At the r2SCAN+rVV10 level, an m-HfO2 (001) slab in vacuum (P21/c, 8 cation layers) (H2O adsorbed on both faces, 2 per 26 Å² on each) (remark: not checked against measurements) shows an effective coordination number in cation layer 1 (counted from the surface, mean of both faces) of 6.7, an effective coordination number in cation layer 2 (counted from the surface, mean of both faces) of 6.7, an effective coordination number in cation layer 3 (counted from the surface, mean of both faces) of 6.8 and an effective coordination number in cation layer 4 (counted from the surface, mean of both faces) of 6.7.
At the r2SCAN+rVV10 level, an m-Hf0.5Zr0.5O2 (110) slab in vacuum (P21/c, 12 cation layers) (bare, with alternating planes of hafnium and zirconium) (remark: not checked against measurements) shows an effective coordination number in cation layer 1 (counted from the face with the higher vacuum level) of 5.3, an effective coordination number in cation layer 2 (counted from the face with the higher vacuum level) of 6.5, an effective coordination number in cation layer 3 (counted from the face with the higher vacuum level) of 6.7, an effective coordination number in cation layer 4 (counted from the face with the higher vacuum level) of 6.7, an effective coordination number in cation layer 5 (counted from the face with the higher vacuum level) of 6.8 and an effective coordination number in cation layer 6 (counted from the face with the higher vacuum level) of 6.7.
According to r2SCAN+rVV10, a free-standing (-101) film of 8 cation layers cut from monoclinic (P21/c) ZrO2 (with 1 × (3 O replaced by 2 N) on each face per 35 Å² cell) (remark: not checked against measurements) has an effective coordination number in cation layer 1 (counted from the surface, mean of both faces) of 4.9, an effective coordination number in cation layer 2 (counted from the surface, mean of both faces) of 6.3, an effective coordination number in cation layer 3 (counted from the surface, mean of both faces) of 6.8 and an effective coordination number in cation layer 4 (counted from the surface, mean of both faces) of 6.8.